Calculated properties

- AlN(10-10)/Al4CO4(110) heterojunction: r²SCAN+rVV10 with HSE06 band edges valence-band edge of AlN above that of Al4CO4 -0.0760 eV, conduction-band edge of AlN above that of Al4CO4 0.360 eV
- ScTaNi2Al2 (Cmc21): r2SCAN meta-GGA E_form -0.47 eV/atom
- GaAs0.625Sb0.375/AlAs on In0.375Al0.625As(001): HSE06+SOC conduction-band edge of AlAs above that of GaAs0.625Sb0.375 0.140 eV, valence-band edge of GaAs0.625Sb0.375 above that of AlAs 0.832 eV, calculated band gap of GaAs0.625Sb0.375 0.766 eV, calculated band gap of AlAs 1.74 eV
- GaSb(100) covered by ScS(100), lattice match 2: r²SCAN+rVV10 with HSE06 band edges (remark: this method failed a lab check: a barrier's change between two metals on one substrate) electron barrier height 0.521 eV, hole barrier height 0.0936 eV
- VSe2/ML GaTe contact: r²SCAN+rVV10 work per unit area to rigidly separate the interface 0.255 J/m2, interlayer distance 3.58 Å, contact work function 5.23 eV, VL shift on addition of the two-dimensional layer -0.308 eV
- ThTa3Ni2 (P6/mmm): r2SCAN meta-GGA density ρ 13.02 g/cm^3, formation energy ΔEcp relative to the most competing phases 312 meV/atom, cohesive energy 6.47 eV/atom, total DOS at the Fermi energy 1.08 per eV per atom
- Mg(0001) on a Li(110) substrate: r²SCAN+rVV10 ideal work of separation (W_sep) 1.18 J/m2, shortest nearest-neighbour distance across the interface 2.79 Å, work function of Mg minus that of Li 0.598 eV
- Y3CoNi2Al3 (P-62m): DFT (PBEsol) bulk modulus B 102 GPa
- ScN(100) on a Lu2O3(100) substrate: r²SCAN+rVV10 ideal work of separation (W_sep) 1.27 J/m2, shortest nearest-neighbour distance across the interface 2.01 Å, potential step due to the interface dipole 0.288 eV
- MgO(100)/Ba3MgNb2O9(01-11) heterojunction: r²SCAN+rVV10 with HSE06 band edges valence-band edge of MgO above that of Ba3MgNb2O9 0.560 eV, conduction-band edge of MgO above that of Ba3MgNb2O9 2.99 eV
- KMgF3(110)/BaZnO2(01-12) heterojunction: r²SCAN+rVV10 with HSE06 band edges valence-band edge of KMgF3 above that of BaZnO2 -3.89 eV, conduction-band edge of KMgF3 above that of BaZnO2 1.92 eV
- HfRu(110) on a CdF2(110) substrate, lattice match 3: r²SCAN+rVV10 shortest nearest-neighbour distance across the interface 2.06 Å, potential step due to the interface dipole 0.781 eV
- Mn7Fe2Co3Ni6 (P4/mmm): r2SCAN meta-GGA max. atomic moment 3.76 μB, volume magnetization μ0M 2.30 T, modulus of the electron spin polarization P(EF) 9 %, energy of the lowest non-ferromagnetic order relative to the ferromagnetic state 32 meV per magnetic atom
- interface between Ni3Si and Si(110): r2SCAN meta-GGA areal energy density of the interface 0.649 J/m2
- Ti6Sn2O (P-3m1), partner: Al(111): r²SCAN+rVV10 r2SCAN+rVV10 work of adhesion Wad with Al(111) 2.95 J/m2
- TiS3(001)/InTaO4(010) heterojunction: r²SCAN+rVV10 with HSE06 band edges valence-band edge of TiS3 above that of InTaO4 1.64 eV, conduction-band edge of TiS3 above that of InTaO4 -2.64 eV
- TaAs(103) on a cubic ZnS(110) substrate, lattice match 2: r²SCAN+rVV10 (remark: this method failed a lab check: work of separation) ideal work of separation (W_sep) 0.568 J/m2
- P63/mmc InSe(0001) on P-3m1 La2O3(0001), fit 3: r²SCAN+rVV10 ideal work of separation (W_sep) 0.297 J/m2, shortest nearest-neighbour distance across the interface 3.14 Å, potential step due to the interface dipole 0.0360 eV
- SrTiO3(100)/Bi2GeO5(100) heterojunction: r²SCAN+rVV10 with HSE06 band edges valence-band edge of SrTiO3 above that of Bi2GeO5 0.981 eV, conduction-band edge of SrTiO3 above that of Bi2GeO5 0.784 eV
- Ti3C2Cl2/ML PdSe2 contact: r²SCAN+rVV10 with HSE06 band edges (remark: this method failed a lab check: a barrier's change between two contacts, against spectra) electron barrier height 0.909 eV, hole barrier height 1.34 eV
- Pm-3m YZn(100) on F-43m ZnS(110), fit 2: r²SCAN+rVV10 (remark: this method failed a lab check: work of separation) ideal work of separation (W_sep) 1.92 J/m2
- SrTe(100) covered by Ru(0001): r²SCAN+rVV10 with HSE06 band edges (remark: this method failed a lab check: a barrier's change between two metals on one substrate) electron barrier height 0.400 eV, hole barrier height 1.80 eV
- VN(100) on a hexagonal YSi2(10-10) substrate: r²SCAN+rVV10 ideal work of separation (W_sep) 1.46 J/m2, shortest nearest-neighbour distance across the interface 1.94 Å, work function of VN minus that of YSi2 -0.706 eV
- Ti2Ta2AlC3 (P63/mmc): r2SCAN meta-GGA average volume per atom 12.5 Å³ per atom